HSE06 run on HfSiO4 (I41/amd, tetragonal), Si–N complex (SiHf–NO), global-minimum configuration found for each charge state (remark: the supercell may bias an open shell's anisotropy; not checked against measurements) finished: formation energy sensitivity to equibiaxial tensile strain in the (001) plane for the defect with charge 0, ∂E_form/∂ε = 404 meV/%, dE_f/dε for uniaxial stress ∥ [100] (ε > 0 in tension, q = 0, min. over orientations) = 170 meV/%, dE_f/dε for uniaxial stress ∥ [100] (ε > 0 in tension, q = 0, max. over orientations) = 214 meV/%
DD-r²SCAN run on HfZrO4 (Pc, monoclinic), Sr–La complex (SrHf–LaZr), ordered alloy, ground-state structure in each charge state (remark: the supercell may bias an open shell's anisotropy; not checked against measurements) finished: formation energy sensitivity to equibiaxial tensile strain in the (001) plane for the defect with charge 0, ∂E_form/∂ε = -483 meV/%, strain derivative of the defect formation energy under uniaxial tension along [100], charge state 0 = -62 meV/%
r²SCAN run on monoclinic ZrO2 (P21/c, monoclinic), Ti–Ca complex (TiZr–CaZr), global-minimum configuration found for each charge state (remark: the pair may not be bound; the supercell may bias an open shell's anisotropy; not checked against measurements) finished: biaxial strain coefficient of the formation energy ((001) plane, tensile strain positive) in charge state -3, Fermi energy at the valence-band maximum = -177 meV/%, rate of change of formation energy with axial tensile strain, stress applied along [100] only, charge -3, electron chemical potential at the valence band maximum = -151 meV/%
r²SCAN run on monoclinic HfO2, W–Sc complex (WHf–ScHf), global-minimum configuration found for each charge state (remark: the supercell may bias an open shell's anisotropy; not checked against measurements) finished: formation energy sensitivity to equibiaxial tensile strain in the (001) plane for the defect with charge 0, ∂E_form/∂ε = 85 meV/%, strain derivative of the defect formation energy under uniaxial tension along [100], charge state 0 = 25 meV/%
r²SCAN run on α-quartz SiO2 (P3221), Sn on Si's site next to interstitial Na, in its lowest form at each charge (remark: the supercell may bias an open shell's anisotropy; depends on the cell's size; not checked against measurements) finished: formation energy sensitivity to equibiaxial tensile strain in the (001) plane for the defect with charge 0, ∂E_form/∂ε = -153 meV/%, dE_f/dε for uniaxial stress ∥ [100] (ε > 0 in tension, q = 0, min. over orientations) = -112 meV/%, dE_f/dε for uniaxial stress ∥ [100] (ε > 0 in tension, q = 0, max. over orientations) = -30 meV/%
DD-r²SCAN run on rutile SnO2 (P42/mnm), Cd on Sn's site, in its lowest form at each charge (remark: the supercell may bias an open shell's anisotropy; not checked against measurements) finished: biaxial strain coefficient of the formation energy ((001) plane, tensile strain positive) in charge state -1, Fermi energy at the valence-band maximum = -84 meV/%, rate of change of formation energy with axial tensile strain, stress applied along [100] only, charge -1, electron chemical potential at the valence band maximum = -17 meV/%
r²SCAN run on cubic Y2O3 (Ia-3, cubic), Zr–Si complex (ZrY–SiY), global-minimum configuration found for each charge state (remark: the supercell may bias an open shell's anisotropy; not checked against measurements) finished: minimum dE_f/dε over defect orientations for biaxial tensile strain in the (001) plane, q = -1, E_F at the VBM = -68 meV/%, (dE_f/dε_∥)_max over orientations, (001) biaxial strain, tension positive, q = -1, E_F = E_VBM = 85 meV/%, rate of change of the formation energy with uniaxial-stress tensile strain along [110], q = -1, Fermi energy at the valence band edge, lowest value over orientations = -45 meV/%, max. dE_f/dε over orientations (uniaxial stress ∥ [110], tensile ε > 0, q = -1, E_F = E_VBM) = 98 meV/%
HSE06 run on β-Ga2O3 (C2/m, monoclinic), O–In complex (O_{i}–In_{Ga}), global-minimum configuration found for each charge state (remark: the pair may not be bound; the supercell may bias an open shell's anisotropy; not checked against measurements) finished: biaxial strain coefficient of the formation energy ((001) plane, tensile strain positive) in charge state +1, Fermi energy at the valence-band maximum = -251 meV/%, rate of change of formation energy with axial tensile strain, stress applied along [100] only, charge +1, electron chemical potential at the valence band maximum = -38 meV/%
HSE06 run on sapphire (Al2O3), Ga–C complex (GaAl–CAl), global-minimum configuration found for each charge state (remark: the supercell may bias an open shell's anisotropy; not checked against measurements) finished: biaxial strain coefficient of the formation energy ((001) plane, tensile strain positive) in charge state +2, Fermi energy at the valence-band maximum = 101 meV/%, rate of change of the formation energy with uniaxial-stress tensile strain along [100], q = +2, Fermi energy at the valence band edge, lowest value over orientations = 22 meV/%, max. dE_f/dε over orientations (uniaxial stress ∥ [100], tensile ε > 0, q = +2, E_F = E_VBM) = 46 meV/%
r²SCAN run on ZrSiO4 (I41/amd, tetragonal), vacancy–La complex (VO–LaZr), global-minimum configuration found for each charge state (remark: the supercell may bias an open shell's anisotropy; not checked against measurements) finished: biaxial strain coefficient of the formation energy ((001) plane, tensile strain positive) in charge state -2, Fermi energy at the valence-band maximum = -187 meV/%, rate of change of the formation energy with uniaxial-stress tensile strain along [100], q = -2, Fermi energy at the valence band edge, lowest value over orientations = -129 meV/%, max. dE_f/dε over orientations (uniaxial stress ∥ [100], tensile ε > 0, q = -2, E_F = E_VBM) = -50 meV/%
DD-r²SCAN run on bixbyite In2O3 (Ia-3, cubic), Ga–Ga complex (GaIn–GaIn), global-minimum configuration found for each charge state (remark: the supercell may bias an open shell's anisotropy; not checked against measurements) finished: minimum dE_f/dε over defect orientations for biaxial tensile strain in the (001) plane, q = +1, E_F at the VBM = 137 meV/%, (dE_f/dε_∥)_max over orientations, (001) biaxial strain, tension positive, q = +1, E_F = E_VBM = 187 meV/%, rate of change of the formation energy with uniaxial-stress tensile strain along [110], q = +1, Fermi energy at the valence band edge, lowest value over orientations = 41 meV/%, max. dE_f/dε over orientations (uniaxial stress ∥ [110], tensile ε > 0, q = +1, E_F = E_VBM) = 81 meV/%